compound; symmetry; system; functional; remark; formation enthalpy [eV]
orthorhombic Ge2 Pd1 Pt1; Pmn2_1; neutral palladium-site vacancy, 32-atom cell, from the pure elements; PET-MAD-S 1.6 (machine-learned potential); -; 1.4
triclinic silicon; P-1; neutral single vacancy (site 4 of 4), 32-atom cell, from the pure elements; DFT-PBEsol; -; 2.6
monoclinic aluminum monoselenide; C2/m; neutral aluminum-site vacancy, 36-atom cell, Se-rich; vdW-DF-C09; doubtful: it includes the strain energy of another functional's geometry; 0.8
Cd2HgS2Se; P3m1; neutral S vacancy (next to 4 Cd), 24-atom cell, from the pure elements; DFT-PBE; -; 2.6
monoclinic lanthanum yttrium oxide; P2_1/m; neutral lanthanum-site vacancy, 30-atom cell, from the pure elements; DFT-PBE; doubtful: it includes the strain energy of another functional's geometry; 11.6
rhombohedral In1 N4 Sc2 Y1; R-3m; neutral indium-site vacancy, 32-atom cell, from the pure elements; DFT-r2SCAN; -; 5.7
trigonal Ge3 Sn1; P3m1; neutral germanium-site vacancy (next to 1 Ge and 3 Sn), 36-atom cell, Ge-rich; DFT (LDA); -; 1.0
trigonal Al1 B1 N2; P3m1; neutral antisite boron on the nitrogen sublattice (next to 1 Al and 3 B), 36-atom cell, from the pure elements; PBE+D3(BJ); doubtful: it includes the strain energy of another functional's geometry; 5.3
MgZnO2; P3m1; neutral Zn vacancy (site 1 of 2), 32-atom cell, from the pure elements; DFT-PBEsol; -; 5.6
hafnium ditelluride; -; neutral antisite tellurium on the hafnium sublattice in a sheet, 36-atom cell, Hf-rich; PET-OMat-S (machine-learned potential); -; 4.3
trigonal Al3 Cu2; P-3m1; neutral interstitial copper, 45-atom cell, Al-rich; DFT (LDA); doubtful: it includes the strain energy of another functional's geometry; 0.4
trigonal Pt1 S1 Se3 Ti1; P3m1; neutral hydrogen interstitial, 24-atom cell, from the pure elements; SevenNet-l3i5 (machine-learned potential); doubtful: it includes the strain energy of another functional's geometry; 0.7
trigonal Al4 S2 Se1 Te1; P3m1; neutral sulfur-site vacancy (site 2 of 2), 72-atom cell, from the pure elements; DFT (LDA); doubtful: it includes the strain energy of another functional's geometry; 4.3
In2PSb; P3m1; neutral In vacancy (next to 1 P and 3 Sb), 36-atom cell, from the pure elements; DFT (LDA); -; 1.7
Ga2TeSe; P-6m2; neutral Se vacancy, 32-atom cell, from the pure elements; MACE-MPA-0+D3(BJ) (machine-learned potential); -; 3.0
trigonal Al1 In2 O4 Sc1; P-3m1; neutral antisite indium on the scandium sublattice, 32-atom cell, from the pure elements; SevenNet-l3i5 (machine-learned potential); -; 5.3